NaLaGe4 (space group P-3m1) by DFT-r2SCAN => total magnetic moment per atom 0.00 μ_B/atom
half-Heusler lithium zinc nitride by rev-vdW-DF2 => total magnetic moment per atom 0.00 μ_B/atom
samarium oxysulfide (space group P-3m1) by DFT-r2SCAN (remark: 4f moments left out) => total magnetic moment per atom 0.00 μ_B/atom
Th2Zn17 (space group R-3m) by DFT-r2SCAN => total magnetic moment per atom 0.00 μ_B/atom